First-principles data

| crystal | symmetry | method | computed minimum direct band gap [eV] |
|---|---|---|---|
| SrGaSiH | P3m1 | GW (G0W0@PBEsol) | 1.557 |